Computed values

Compound	Space group	Case	Method	Ionization potential [eV]	measured
zinc sulphide	P6₃mc	(112̄0)-oriented surface	r2SCAN+rVV10	6.34	ZnS (phase not stated): ionisation energy = 7.5 eV
orthorhombic lithium thioindate	-	(010)-oriented surface	r2SCAN+rVV10	6.46	-
rubidium peroxide	Immm	(011)-oriented surface	r2SCAN meta-GGA	1.74	-
Tl₃GeTe₃	P1̄	(110)-oriented surface	r2SCAN+rVV10	4.62	-
Ga4SbP3	I-42m	(102) surface	r2SCAN+rVV10	5.29	-
K₅BaTaP₄	Cc	(010)-oriented surface	r2SCAN meta-GGA	1.93	-
Y₂CSe	R3̄m	(101̄4)-oriented surface	r2SCAN+rVV10	3.80	-
manganese dioxide	Fd3̄m	(100)-oriented surface	r2SCAN meta-GGA	6.75	-
Mg₂ZnO₃	Immm	(130)-oriented surface	r2SCAN+rVV10	5.04	-
CdAl4P4Se	R3m	(11-20) surface	r2SCAN+rVV10	5.85	-
Ga₂TeSe₂	I4₁md	(110)-oriented surface	r2SCAN meta-GGA	5.64	-
Zn5TeSe4	I-4	(120) surface	DFT-LDA	5.67	-
K2BaMg(PO4)2	P-3m1	(01-11) surface	r2SCAN meta-GGA	4.18	-
BaMn₂P₂	I4/mmm	(001)-oriented surface	r2SCAN meta-GGA	1.17	-
diopside (calcium magnesium metasilicate)	-	(110)-oriented surface	r2SCAN meta-GGA	7.34	-
Pb₂Zr₃S₈	C2/m	(100)-oriented surface	r2SCAN meta-GGA	5.27	-